Relaxed structures from a DFT study of In on Al's site at the perfect basal screw dislocation in AlN (P63mc)

They can include metastable forms and reference structures, such as a clean host or a free molecule. Learned potentials proposed many of the starting structures, and made any amorphous part.

The defect in the perfect supercell (Al287InN288, charge -2), relaxed in r2SCAN:
576
Lattice="16.144 -14.9349 0 16.144 14.9349 0 0 0 12.4276" pbc="T T T"
N 17.938 -12.785 0
Al 14.353 -12.457 0
N 14.348 -10.553 0
N 19.762 -10.511 0
Al 12.553 -9.971 0
Al 17.938 -9.991 0
N 12.551 -8.07 0
N 17.938 -8.074 0
N 23.322 -8.068 0
Al 8.967 -7.485 0
Al 14.343 -7.474 0
Al 19.731 -7.488 0
N 8.97 -5.586 0
N 14.347 -5.576 0
N 19.732 -5.583 0
N 25.115 -5.584 0
Al 7.175 -4.998 0
Al 12.553 -4.992 0
Al 17.938 -4.998 0
Al 23.322 -4.993 0
N 7.178 -3.098 0
N 12.556 -3.093 0
N 17.938 -3.096 0
N 23.319 -3.094 0
N 28.693 -3.099 0
Al 3.627 -2.547 0
Al 8.97 -2.506 0
Al 14.35 -2.508 0
Al 19.731 -2.508 0
Al 25.113 -2.506 0
N 3.806 -0.69 0
N 8.98 -0.607 0
N 14.352 -0.608 0
N 19.73 -0.609 0
N 25.108 -0.606 0
N 30.488 -0.609 0
In 1.799 0 0
Al 7.185 -0.019 0
Al 12.559 -0.019 0
Al 17.937 -0.021 0
Al 23.316 -0.019 0
Al 28.695 -0.018 0
N 7.181 1.885 0
N 12.559 1.881 0
N 17.937 1.878 0
N 23.316 1.881 0
N 28.698 1.885 0
Al 3.616 2.532 0
Al 8.973 2.472 0
Al 14.352 2.469 0
Al 19.731 2.468 0
Al 25.11 2.471 0
N 8.973 4.373 0
N 14.352 4.368 0
N 19.731 4.366 0
N 25.11 4.37 0
Al 7.179 4.965 0
Al 12.557 4.957 0
Al 17.938 4.956 0
Al 23.318 4.957 0
N 12.554 6.854 0
N 17.938 6.854 0
N 23.319 6.854 0
Al 14.348 7.439 0
Al 19.731 7.446 0
Al 8.972 7.452 0
N 14.344 9.331 0
N 19.732 9.345 0
Al 12.556 9.937 0
Al 17.938 9.943 0
N 17.939 11.852 0
Al 14.348 12.42 0
N 15.243 -13.044 1.559
Al 17.026 -12.401 1.576
N 11.656 -10.56 1.553
N 17.025 -10.51 1.579
Al 15.234 -9.953 1.559
Al 20.641 -9.953 1.56
N 9.863 -8.074 1.554
N 15.238 -8.056 1.554
N 20.634 -8.056 1.56
Al 11.656 -7.483 1.554
Al 17.041 -7.487 1.552
Al 22.427 -7.478 1.555
N 6.284 -5.596 1.554
N 11.658 -5.583 1.554
N 17.04 -5.583 1.554
N 22.425 -5.579 1.554
Al 9.864 -4.995 1.554
Al 15.246 -4.996 1.554
Al 20.629 -4.996 1.553
Al 26.011 -4.995 1.554
N 4.498 -3.125 1.57
N 9.868 -3.096 1.554
N 15.247 -3.095 1.554
N 20.628 -3.095 1.553
N 26.007 -3.096 1.554
Al 6.283 -2.506 1.557
Al 11.659 -2.506 1.554
Al 17.041 -2.508 1.553
Al 22.422 -2.507 1.554
Al 27.802 -2.507 1.554
N 6.32 -0.606 1.573
N 11.665 -0.606 1.554
N 17.041 -0.609 1.554
N 22.419 -0.607 1.554
N 27.794 -0.606 1.554
Al 4.529 -0.017 1.569
Al 9.871 -0.017 1.555
Al 15.248 -0.02 1.553
Al 20.627 -0.02 1.553
Al 26.005 -0.017 1.553
Al 31.355 -0.017 1.581
N 4.493 1.891 1.552
N 9.87 1.883 1.554
N 15.248 1.879 1.553
N 20.627 1.879 1.553
N 26.006 1.883 1.553
Al 6.287 2.477 1.556
Al 11.662 2.47 1.554
Al 17.041 2.468 1.553
Al 22.42 2.469 1.554
Al 27.801 2.474 1.553
N 6.287 4.379 1.557
N 11.662 4.369 1.554
N 17.041 4.366 1.553
N 22.421 4.367 1.554
Al 9.869 4.961 1.554
Al 15.248 4.956 1.554
Al 20.628 4.956 1.553
Al 26.007 4.961 1.553
N 9.867 6.861 1.554
N 15.248 6.854 1.555
N 20.629 6.854 1.553
Al 11.661 7.448 1.554
Al 17.041 7.446 1.553
Al 22.423 7.444 1.553
N 11.659 9.347 1.554
N 17.041 9.345 1.554
Al 15.238 9.922 1.553
Al 20.632 9.922 1.562
N 15.226 11.81 1.554
Al 17.022 12.389 1.585
N 0.789 -0.688 1.732
N 17.934 -13.043 3.108
Al 14.342 -12.458 3.111
N 14.341 -10.556 3.111
N 19.732 -10.552 3.106
Al 12.55 -9.971 3.109
Al 17.938 -9.952 3.118
N 12.552 -8.07 3.108
N 17.941 -8.055 3.113
N 23.323 -8.07 3.108
Al 8.967 -7.485 3.107
Al 14.345 -7.478 3.109
Al 19.735 -7.474 3.111
N 8.97 -5.587 3.108
N 14.348 -5.579 3.109
N 19.733 -5.576 3.109
N 25.114 -5.584 3.108
Al 7.175 -4.998 3.108
Al 12.554 -4.994 3.107
Al 17.937 -4.996 3.107
Al 23.321 -4.994 3.108
N 7.182 -3.1 3.11
N 12.557 -3.094 3.107
N 17.937 -3.095 3.107
N 23.318 -3.094 3.108
N 28.693 -3.1 3.109
Al 3.589 -2.515 3.108
Al 8.972 -2.506 3.109
Al 14.351 -2.507 3.107
Al 19.731 -2.509 3.107
Al 25.112 -2.506 3.107
N 3.591 -0.609 3.108
N 8.986 -0.607 3.114
N 14.352 -0.607 3.107
N 19.73 -0.609 3.107
N 25.107 -0.606 3.107
N 30.455 -0.607 3.127
Al 1.787 -0.017 3.143
Al 7.196 -0.014 3.118
Al 12.559 -0.018 3.108
Al 17.938 -0.021 3.107
Al 23.316 -0.018 3.107
Al 28.679 -0.014 3.116
N 7.184 1.887 3.112
N 12.559 1.881 3.108
N 17.938 1.879 3.107
N 23.316 1.881 3.107
N 28.69 1.887 3.109
Al 3.586 2.478 3.103
Al 8.975 2.474 3.109
Al 14.352 2.469 3.107
Al 19.731 2.468 3.107
Al 25.11 2.471 3.107
N 8.975 4.374 3.109
N 14.351 4.367 3.107
N 19.731 4.367 3.107
N 25.11 4.371 3.107
Al 7.181 4.964 3.109
Al 12.558 4.958 3.107
Al 17.937 4.955 3.107
Al 23.317 4.958 3.107
N 12.556 6.856 3.107
N 17.937 6.853 3.107
N 23.318 6.856 3.108
Al 14.351 7.444 3.109
Al 19.732 7.438 3.109
Al 8.972 7.451 3.108
N 14.347 9.339 3.112
N 19.735 9.33 3.113
Al 12.556 9.937 3.108
Al 17.943 9.922 3.114
N 17.947 11.81 3.123
Al 14.345 12.429 3.108
N 15.244 -13.049 4.661
Al 17.039 -12.456 4.664
N 11.653 -10.56 4.662
N 17.039 -10.554 4.665
Al 15.245 -9.969 4.661
Al 20.63 -9.969 4.661
N 9.863 -8.074 4.661
N 15.245 -8.067 4.661
N 20.631 -8.068 4.662
Al 11.656 -7.483 4.661
Al 17.039 -7.477 4.663
Al 22.425 -7.482 4.661
N 6.279 -5.59 4.661
N 11.658 -5.584 4.661
N 17.039 -5.578 4.662
N 22.423 -5.582 4.661
Al 9.865 -4.996 4.661
Al 15.245 -4.993 4.661
Al 20.63 -4.992 4.661
Al 26.01 -4.996 4.661
N 4.489 -3.1 4.664
N 9.869 -3.097 4.662
N 15.247 -3.093 4.661
N 20.628 -3.093 4.661
N 26.005 -3.097 4.661
Al 6.28 -2.507 4.661
Al 11.661 -2.506 4.661
Al 17.041 -2.507 4.66
Al 22.422 -2.506 4.661
Al 27.8 -2.506 4.662
N 0.894 -0.607 4.688
N 6.286 -0.605 4.663
N 11.667 -0.607 4.662
N 17.042 -0.608 4.66
N 22.419 -0.607 4.66
N 27.787 -0.607 4.667
Al 4.489 -0.017 4.661
Al 9.874 -0.016 4.664
Al 15.249 -0.02 4.66
Al 20.626 -0.02 4.66
Al 26 -0.017 4.663
Al 31.386 -0.019 4.663
N 4.487 1.886 4.659
N 9.871 1.884 4.662
N 15.248 1.879 4.66
N 20.626 1.879 4.66
N 26.003 1.883 4.661
Al 6.28 2.475 4.66
Al 11.663 2.471 4.661
Al 17.041 2.467 4.66
Al 22.42 2.469 4.66
Al 27.797 2.475 4.662
N 6.281 4.376 4.661
N 11.663 4.37 4.662
N 17.041 4.365 4.661
N 22.421 4.367 4.661
Al 9.87 4.962 4.662
Al 15.248 4.956 4.661
Al 20.628 4.955 4.661
Al 26.005 4.962 4.661
N 9.868 6.861 4.661
N 15.247 6.852 4.662
N 20.629 6.851 4.662
Al 11.662 7.449 4.661
Al 17.04 7.442 4.662
Al 22.421 7.447 4.661
N 11.659 9.348 4.662
N 17.038 9.337 4.664
Al 15.248 9.937 4.661
Al 20.629 9.936 4.662
N 15.246 11.836 4.66
Al 17.042 12.428 4.662
N 17.94 -13.044 6.214
Al 14.347 -12.461 6.214
N 14.346 -10.559 6.214
N 19.734 -10.557 6.214
Al 12.553 -9.972 6.214
Al 17.938 -9.969 6.214
N 12.554 -8.071 6.214
N 17.938 -8.067 6.214
N 23.322 -8.071 6.214
Al 8.966 -7.485 6.214
Al 14.348 -7.481 6.214
Al 19.733 -7.481 6.214
N 8.969 -5.586 6.214
N 14.348 -5.581 6.214
N 19.732 -5.58 6.214
N 25.113 -5.584 6.214
Al 7.175 -4.996 6.214
Al 12.555 -4.995 6.214
Al 17.938 -4.992 6.214
Al 23.32 -4.995 6.214
N 7.179 -3.097 6.214
N 12.558 -3.095 6.214
N 17.938 -3.093 6.214
N 23.317 -3.095 6.214
N 28.697 -3.097 6.214
Al 3.588 -2.507 6.214
Al 8.971 -2.506 6.214
Al 14.351 -2.506 6.214
Al 19.732 -2.506 6.214
Al 25.11 -2.507 6.214
N 3.593 -0.605 6.214
N 8.975 -0.606 6.214
N 14.354 -0.607 6.214
N 19.731 -0.607 6.214
N 25.102 -0.607 6.214
N 30.484 -0.607 6.214
Al 1.797 -0.011 6.214
Al 7.18 -0.015 6.214
Al 12.562 -0.018 6.214
Al 17.937 -0.02 6.214
Al 23.313 -0.018 6.214
Al 28.693 -0.017 6.214
N 7.178 1.886 6.214
N 12.56 1.881 6.214
N 17.937 1.878 6.214
N 23.314 1.881 6.214
N 28.694 1.885 6.214
Al 3.589 2.476 6.214
Al 8.971 2.474 6.214
Al 14.353 2.469 6.214
Al 19.731 2.467 6.214
Al 25.107 2.472 6.214
N 8.972 4.374 6.214
N 14.352 4.367 6.214
N 19.731 4.364 6.214
N 25.108 4.372 6.214
Al 7.177 4.963 6.214
Al 12.559 4.96 6.214
Al 17.938 4.954 6.214
Al 23.316 4.959 6.214
N 12.558 6.858 6.214
N 17.939 6.851 6.214
N 23.318 6.857 6.214
Al 14.351 7.447 6.214
Al 19.731 7.445 6.214
Al 8.971 7.451 6.214
N 14.349 9.346 6.214
N 19.732 9.342 6.214
Al 12.557 9.939 6.214
Al 17.938 9.935 6.214
N 17.939 11.831 6.214
Al 14.349 12.429 6.214
N 0.894 -0.607 7.74
N 15.244 -13.049 7.766
Al 17.039 -12.456 7.764
N 11.653 -10.56 7.766
N 17.039 -10.554 7.764
Al 15.245 -9.969 7.767
Al 20.631 -9.969 7.767
N 9.863 -8.074 7.767
N 15.245 -8.067 7.767
N 20.631 -8.068 7.766
Al 11.656 -7.483 7.767
Al 17.039 -7.477 7.765
Al 22.425 -7.482 7.767
N 6.279 -5.59 7.767
N 11.659 -5.584 7.767
N 17.039 -5.578 7.766
N 22.423 -5.582 7.768
Al 9.865 -4.996 7.767
Al 15.245 -4.992 7.767
Al 20.63 -4.992 7.767
Al 26.01 -4.996 7.767
N 4.489 -3.1 7.764
N 9.869 -3.097 7.766
N 15.247 -3.093 7.767
N 20.628 -3.093 7.767
N 26.006 -3.097 7.767
Al 6.28 -2.507 7.767
Al 11.661 -2.506 7.767
Al 17.041 -2.507 7.768
Al 22.422 -2.506 7.767
Al 27.8 -2.506 7.766
N 6.286 -0.606 7.765
N 11.667 -0.607 7.766
N 17.042 -0.608 7.768
N 22.419 -0.607 7.768
N 27.786 -0.607 7.762
Al 4.489 -0.017 7.767
Al 9.874 -0.016 7.764
Al 15.249 -0.02 7.768
Al 20.626 -0.02 7.768
Al 26 -0.017 7.765
Al 31.386 -0.019 7.765
N 4.487 1.886 7.769
N 9.872 1.884 7.766
N 15.248 1.879 7.768
N 20.627 1.879 7.768
N 26.003 1.883 7.766
Al 6.28 2.475 7.768
Al 11.663 2.471 7.767
Al 17.041 2.467 7.768
Al 22.42 2.469 7.768
Al 27.797 2.475 7.766
N 6.281 4.376 7.767
N 11.663 4.37 7.767
N 17.041 4.365 7.768
N 22.421 4.367 7.768
Al 9.87 4.962 7.767
Al 15.248 4.956 7.767
Al 20.628 4.955 7.766
Al 26.005 4.962 7.767
N 9.868 6.861 7.767
N 15.247 6.852 7.766
N 20.629 6.851 7.765
Al 11.662 7.449 7.767
Al 17.04 7.442 7.766
Al 22.421 7.447 7.767
N 11.659 9.348 7.767
N 17.038 9.337 7.764
Al 15.248 9.937 7.767
Al 20.629 9.936 7.766
N 15.246 11.836 7.767
Al 17.042 12.428 7.765
N 17.934 -13.043 9.319
Al 14.342 -12.458 9.317
N 14.341 -10.556 9.317
N 19.732 -10.552 9.322
Al 12.55 -9.971 9.319
Al 17.938 -9.952 9.31
N 12.552 -8.07 9.32
N 17.941 -8.055 9.315
N 23.323 -8.07 9.319
Al 8.967 -7.485 9.32
Al 14.345 -7.478 9.319
Al 19.735 -7.474 9.317
N 8.97 -5.587 9.32
N 14.348 -5.579 9.319
N 19.733 -5.576 9.319
N 25.114 -5.584 9.321
Al 7.175 -4.998 9.32
Al 12.554 -4.994 9.321
Al 17.937 -4.996 9.322
Al 23.321 -4.994 9.32
N 7.182 -3.1 9.317
N 12.557 -3.094 9.321
N 17.937 -3.095 9.321
N 23.318 -3.094 9.32
N 28.693 -3.1 9.319
Al 3.589 -2.515 9.32
Al 8.972 -2.506 9.319
Al 14.35 -2.507 9.321
Al 19.731 -2.509 9.322
Al 25.112 -2.506 9.32
N 3.591 -0.609 9.321
N 8.986 -0.607 9.315
N 14.352 -0.607 9.321
N 19.73 -0.609 9.322
N 25.108 -0.606 9.321
N 30.455 -0.607 9.301
Al 1.787 -0.017 9.285
Al 7.196 -0.014 9.31
Al 12.559 -0.018 9.321
Al 17.938 -0.021 9.322
Al 23.316 -0.018 9.321
Al 28.679 -0.014 9.312
N 7.184 1.887 9.316
N 12.559 1.881 9.32
N 17.938 1.879 9.321
N 23.316 1.881 9.321
N 28.69 1.887 9.318
Al 3.586 2.478 9.325
Al 8.975 2.474 9.319
Al 14.352 2.469 9.321
Al 19.731 2.468 9.321
Al 25.11 2.471 9.321
N 8.975 4.374 9.32
N 14.351 4.367 9.321
N 19.731 4.367 9.321
N 25.11 4.371 9.321
Al 7.181 4.964 9.319
Al 12.558 4.958 9.321
Al 17.937 4.955 9.321
Al 23.317 4.958 9.32
N 12.556 6.856 9.321
N 17.937 6.853 9.321
N 23.318 6.856 9.32
Al 14.35 7.444 9.319
Al 19.732 7.438 9.318
Al 8.972 7.451 9.32
N 14.347 9.339 9.316
N 19.735 9.33 9.316
Al 12.556 9.937 9.32
Al 17.943 9.922 9.314
N 17.947 11.81 9.305
Al 14.345 12.429 9.32
N 0.789 -0.688 10.695
N 17.025 -10.51 10.85
Al 31.355 -0.017 10.847
Al 17.022 12.389 10.843
N 15.243 -13.044 10.869
Al 17.026 -12.401 10.852
N 11.656 -10.56 10.875
Al 15.234 -9.953 10.869
Al 20.64 -9.953 10.868
N 9.863 -8.074 10.874
N 15.238 -8.056 10.874
N 20.634 -8.056 10.868
Al 11.656 -7.483 10.874
Al 17.041 -7.487 10.876
Al 22.427 -7.478 10.873
N 6.284 -5.596 10.874
N 11.658 -5.583 10.874
N 17.04 -5.583 10.874
N 22.425 -5.579 10.874
Al 9.864 -4.995 10.874
Al 15.246 -4.996 10.874
Al 20.629 -4.996 10.875
Al 26.011 -4.995 10.874
N 4.498 -3.125 10.857
N 9.867 -3.096 10.874
N 15.247 -3.095 10.874
N 20.628 -3.095 10.875
N 26.007 -3.096 10.874
Al 6.283 -2.506 10.871
Al 11.659 -2.506 10.874
Al 17.041 -2.508 10.875
Al 22.422 -2.507 10.874
Al 27.802 -2.507 10.873
N 6.32 -0.607 10.855
N 11.665 -0.606 10.874
N 17.041 -0.608 10.875
N 22.42 -0.607 10.875
N 27.794 -0.606 10.874
Al 4.529 -0.017 10.859
Al 9.871 -0.017 10.873
Al 15.248 -0.02 10.875
Al 20.627 -0.02 10.875
Al 26.005 -0.017 10.875
N 4.493 1.891 10.876
N 9.87 1.883 10.873
N 15.248 1.879 10.874
N 20.627 1.879 10.874
N 26.006 1.883 10.874
Al 6.287 2.477 10.872
Al 11.662 2.47 10.874
Al 17.041 2.467 10.875
Al 22.42 2.469 10.874
Al 27.801 2.474 10.875
N 6.287 4.379 10.872
N 11.662 4.369 10.874
N 17.041 4.366 10.875
N 22.421 4.367 10.874
Al 9.869 4.961 10.874
Al 15.248 4.956 10.874
Al 20.628 4.956 10.875
Al 26.007 4.961 10.875
N 9.867 6.861 10.874
N 15.248 6.854 10.873
N 20.629 6.854 10.875
Al 11.661 7.448 10.874
Al 17.041 7.446 10.875
Al 22.423 7.444 10.874
N 11.659 9.347 10.874
N 17.041 9.345 10.874
Al 15.239 9.922 10.875
Al 20.632 9.922 10.866
N 15.226 11.81 10.873
